Calculations on an Y dopant on a Sn site (YSn) in tetragonal rutile tin(IV) oxide with DD-RSH-CAM yield an Y displacement from the ideal lattice site, charge state +1 of 0.33 Å.